Computed values

amorphous Al2O3 with 7.2 OH groups/nm², surface Al atom (bonded to 4 O; 3.0 Å below the adsorbate-free surface's top heavy atom) beside reacted ZrCp(NMe2)3 (turned into C11H24N3Zr (with H from the slab, on O)), surface concentration Γ = 0.45 nm⁻²; r2SCAN+rVV10 (remark: one small patch, and a learned potential made the glass; the surface is metastable, as it has a lower form; other products may be lower); shortest Al–O bond length 1.75 Å; d_max(Al–O) 1.80 Å